Computed values

When MnTe (manganese(II) telluride) (Fm-3m, #225) ((111) biaxial strain, ε = +0.5%) is calculated with DFT-PBE (remark: not the ground state), the net spin moment is 2.13 Bohr magnetons per atom. We ran SevenNet-l3i5 (machine-learned potential) on Sr₂MgB₂Se₆ (C2/m, #12) and found that its cell volume per atom is 25.4 Å³ per atom. When InGaPAs (R3m, #160) ((0001) biaxial strain, ε = +0.75%) is calculated with DFT-PBE, the cell volume per atom is 25.4 Å³ per atom. When WMoCu₃Al₃ (Pmm2, #25) (+1.6% [100] uniaxial strain) is calculated with DFT-PBE, the largest Al–ligand distance in the first coordination shell is 2.864 Å and the strain averaged over the two transverse directions is -0.639 %. When ordered In₀.₂₅Ga₀.₇₅N (Cm, #8) ((100) biaxial strain, ε = -1.5%) is calculated with DFT-PBEsol, the cell volume per atom is 12.1 Å³ per atom. We ran DFT (LDA) on BaSrTi₂O₆ (BST50) (Pmm2, #25) (+2.4% [001] uniaxial strain) and found that its effective mass of electrons is 0.69 m0. When SnSi₆C₇ (R3m, #160) ((11-20) biaxial strain, ε = -1%) is calculated with DFT-PBE, the a is 3.145 Å, the unit-cell edge length c is 54.07 Å, the ρ_calc is 3.967 g cm⁻³, the avg. NN distance rNN is 1.892 Å, the minimum first-shell coordination distance d_min of Sn is 2.047 Å and the largest Sn–ligand distance in the first coordination shell is 2.190 Å. We ran PET-OMAD-S (machine-learned potential) on In₂Ga₃AuBi₆ (P3m1, #156) and found that its isotropic shear modulus μ (Hill approximation) is 10.02 GPa, its Hill-averaged Young's modulus is 27.69 GPa, its stiffness matrix element C11 is 53.62 GPa, its stiffness matrix element C12 is 28.66 GPa, its stiffness matrix element C13 is 31.91 GPa and its stiffness matrix element C33 is 61.09 GPa. When WSbCl (P-6m2, #187) is calculated with revPBE, the density of states within about 0.2 eV of the Fermi energy is 0.742 states/eV per atom. We ran DFT-PBE on MgB₂TiO₆ (R-3, #148) ((11-20) biaxial strain, ε∥ = +1.6%, ε⊥ = 0) and found that its avg. NN distance rNN is 1.529 Å, its minimum first-shell coordination distance d_min of O is 1.390 Å and its largest O–ligand distance in the first coordination shell is 1.392 Å. When YInN₂ (C2/m, #12) (+1% [100] uniaxial strain) is calculated with DFT-PBEsol, the strain energy Es is 1.054 meV atom⁻¹ and the stress along the uniaxial loading direction (positive for tension) is 2.613 GPa. When HfTi₃C₂N₂ (Pmm2, #25) (+1.5% [010] uniaxial strain) is calculated with DFT-r2SCAN, the density of states within about 0.2 eV of the Fermi energy is 0.269 states/eV per atom. We ran DFT-PBE on wurtzite GaN (P63mc) (+3.6% biaxial strain in the (0001) plane) and found that its strain energy Es is 34.57 meV atom⁻¹ and its ⟨σ∥⟩ (tension positive) is 12.33 GPa. We ran DFT-PBE on Ge3Si (P63mc) and found that its formation energy is 0.03 eV per atom. We ran MACE-MPA-0 (machine-learned potential) on ordered Al₀.₅Ga₀.₅N (R3m, #160) (remark: without LO-TO splitting) and found that its highest Γ-point phonon frequency is 710 cm-1. We ran revPBE on NbNiSi (F-43m) and found that its formation energy is -0.38 eV per atom.